Computed values

crystal & symmetry & system & functional & remark & result \\
\hline
BaSrF2Br2 & P4mm & - & DFT-PBEsol & - & heat of formation -3.2 eV atom⁻¹ \\
Sc4Au4Sn3Ge & P-43m & - & DFT-PBEsol & - & V/N 22 Å³/atom \\
Ac2SeSBr2 & P-4m2 & - & DFT-r2SCAN & - & lattice constant a 5.196 Å; unit-cell parameter c 7.409 Å; crystal density 6.018 g/cm³; mean distance to the closest neighbouring atom 3.142 Å; shortest Br nearest-neighbour distance 3.376 Å; distance from Br to its farthest first-shell neighbor 3.705 Å \\
CuAlSn & F-43m & - & DFT-r2SCAN & - & crystal density 6.247 g/cm³; mean distance to the closest neighbouring atom 2.624 Å; lattice constant a 6.059 Å; ⟨d_NN⟩ (Cu site, 8-fold coordination) 2.624 Å \\
Ba2FeO2F2 & I4/mmm & - & PBEsol+SOC & - & mean density of states in a window of roughly ±0.2 eV centred on E_F 0.326 states/eV per atom; maximum site-projected spin moment 3.173 Bohr magnetons; max. abs. orbital moment on a single atom 0.035 Bohr magnetons \\
Ta3In & P4/mmm & -2.4% biaxial strain in the (100) plane & DFT-HSE06 & without LO-TO splitting & ω_max(Γ) 191 cm⁻¹ \\
platinum diantimonide & Fm-3m & - & DFT-PBEsol & - & electron-phonon resistivity at 300 K 14 micro-ohm cm \\
Ni8Sn & I4/mmm & +3% biaxial strain in the (001) plane, other dimensions held & DFT-r2SCAN & - & mean distance to the closest neighbouring atom 2.482 Å; shortest Ni nearest-neighbour distance 2.454 Å; distance from Ni to its farthest first-shell neighbor 2.717 Å \\